| formula | space group | case | method | remark | defect formation enthalpy ΔHf [eV] |
|---|---|---|---|---|---|
| orthorhombic Ga3In4P6As | Imm2 | neutral indium monovacancy (site 2 of 4), 28-atom cell, from the pure elements | DFT-r2SCAN | - | 4.61 |
| Mo3VSe3Te5 | P3m1 | neutral V-on-Mo antisite (site 2 of 3), 36-atom cell, from the pure elements | rVV10 | - | -0.08 |
| monoclinic AlIn4PAs4 | Cm | neutral argon interstitial, 30-atom cell, from the pure elements | DFT-PBEsol | - | 3.11 |
| rhombohedral In4Ag2PdLa | R-3m | neutral palladium monovacancy, 32-atom cell, from the pure elements | DFT-HSE06 | doubtful: it includes the strain energy of another functional's geometry | 1.52 |
| monoclinic In9Ag2Sr3 | C2/m | neutral indium on the strontium site (17-fold site), 28-atom cell, from the pure elements | DFT-HSE06 | doubtful: it includes the strain energy of another functional's geometry | 2.15 |
| CaLaPd5As2 | P4/mmm | neutral Ca vacancy, 36-atom cell, from the pure elements | PET-OMAD-S (machine-learned potential) | - | 3.53 |
| Mg3Cd2ZnSe6 | P3m1 | neutral Cd vacancy (site 2 of 2), 48-atom cell, from the pure elements | r2SCAN+D3(BJ)-ATM | doubtful: it includes the strain energy of another functional's geometry | 3.90 |
| trigonal SnHfS4 | P3m1 | neutral hafnium on the tin site (site 1 of 2), 48-atom cell, from the pure elements | HSE06+D3(BJ) | doubtful: it includes the strain energy of another functional's geometry | -3.21 |
| monoclinic Ga8Te3Se4S | Pm | neutral tellurium monovacancy (site 3 of 3), 32-atom cell, from the pure elements | DFT (LDA) | doubtful: it includes the strain energy of another functional's geometry | 2.53 |
| monoclinic AuAgS2 | C2/m | neutral gold monovacancy, 36-atom cell, from the pure elements | DFT-PBEsol | doubtful: it relaxed to a cell whose proportions differ from the given one's by over 8% | 1.50 |
| cubic SnAgSb | F-43m | neutral antimony monovacancy, 24-atom cell, from the pure elements | DFT-HSE06 | doubtful: it includes the strain energy of another functional's geometry | 0.93 |
| Mg2ScCu9 | C2/m | neutral Mg vacancy, 36-atom cell, from the pure elements | DFT-PBEsol | - | 1.93 |